When Al2HfS5 in I-4m2, no. 119 is calculated with r2SCAN+rVV10, the density is 4.07 g/cm³, the energy above competing phases is 18 meV/atom and the cohesive energy is 5.14 eV/atom. We ran r2SCAN+rVV10 on TlPb2BiTeSe3 in Pmmm, no. 47 and found that its magnetic moment is 0.0 μB per atom. We ran DFT-HSE06 on Ir2AsP3 in P21 and found that its calculated band gap is 1.3 eV. When YCuAlP in P-4m2, no. 115 is calculated with PET-MAD, harmonic, on a structure that the potential relaxed and DFT didn't, the lowest optical phonon at Γ (negative if imaginary) by a learned potential is 10 cm⁻¹, the highest phonon at Γ without the LO shift by a learned potential is 407 cm⁻¹, the lowest phonon among the waves that double the cell (negative if imaginary) by a learned potential is 5 cm⁻¹, the most imaginary phonon (negative, or 0 if there is none) by a learned potential is 0 cm⁻¹, the top of the phonon spectrum by a learned potential is 415 cm⁻¹ and the mean phonon frequency by a learned potential is 202 cm⁻¹. When FeVO3 in Pna2_1, no. 33 is calculated with DFT-r2SCAN, the gain of a non-collinear order over the lowest collinear one is 0.0 meV per magnetic atom, the gain of a non-collinear order with the crystal held is 0.0 meV per magnetic atom, the gain of a non-coplanar order over the lowest flat or collinear one is 0.0 meV per magnetic atom, the gain of the lowest order found, collinear or not, over the try's own is 0.0 meV per magnetic atom, the net moment per magnetic atom with spins free to turn is 0.00 μB and the magnetisation with spins free to turn is 0.00 T. When InSbTe in P-3m1, no. 164 is calculated with r2SCAN+rVV10, the magnetic moment is 0.0 μB per atom. We ran DFT-r2SCAN on Y3Ni6N in C2/m, no. 12 and found that its density is 7.02 g/cm³, its energy above competing phases is 90 meV/atom, its cohesive energy is 5.09 eV/atom and its states at Fermi level is 0.64 per eV per atom. When Sr2AuHg in Fm-3m, no. 225 is calculated with r2SCAN+rVV10, the magnetic moment is 0.0 μB per atom.